First-principles data

[r²SCAN] Ti2TaPt3 (space group Imma), Nb substituting for Ti (next to 8 Pt, 2 Ta and 2 Ti), 1 in 12: substitution energy = 0.53 eV
[r²SCAN] Ga2In3As2Sb3 (space group C2, #5), nitrogen incorporated on the arsenic sublattice (next to 4 In), 1 in 6: substitution energy = 1.70 eV
[rMS-RPBEl] SnPbMgS3 (space group P3m1, #156), silver incorporated on the tin sublattice (site 1 of 2), 1 in 8 (remark: doubtful: it includes the strain energy of another functional's geometry): substitution energy = 0.65 eV
[DFT-LDA] Hg4SSe3 (space group Pmn2_1, #31), tellurium incorporated on the selenium sublattice (site 2 of 2), 1 in 12 (remark: doubtful: it includes the strain energy of another functional's geometry): substitution energy = 0.18 eV
[r2SCAN+rVV10] L12 trinickel aluminide, gold incorporated on the nickel sublattice, 1 in 24: substitution energy = 0.54 eV
[HSE] Mo3TiSe3Te5 (space group P1, #1), sulfur incorporated on the selenium sublattice (next to 1 Mo and 2 Ti), 1 in 6 (remark: doubtful: it includes the strain energy of another functional's geometry): substitution energy = -0.35 eV
[GGA-PBEsol] ZrSnCl6 (space group R-3, #148), silver incorporated on the tin sublattice, 1 in 4: substitution energy = 2.35 eV
[r2SCAN+rVV10] Al5In3P8 (space group R3m, #160), titanium incorporated on the aluminum sublattice (site 4 of 5), 1 in 20: substitution energy = 0.84 eV
[GGA-PBEsol] zinc metavanadate (space group C2, #5), magnesium incorporated on the zinc sublattice, 1 in 4 (remark: doubtful: this method may have relaxed the cell to another structure than the given one): substitution energy = -2.90 eV
[r²SCAN] L10 IrV, arsenic incorporated on the iridium sublattice, 1 in 16: substitution energy = 0.50 eV
[PET-OMat-S (machine-learned potential)] Ni2PdCoTe6 (space group R3, #146), copper incorporated on the nickel sublattice (next to 1 Pd and 6 Te), 1 in 6: substitution energy = 0.50 eV
[MACE-MPA-0 (machine-learned potential)] FeNb4P (space group P4/mcc, #124), tantalum incorporated on the niobium sublattice, 1 in 16: substitution energy = -0.04 eV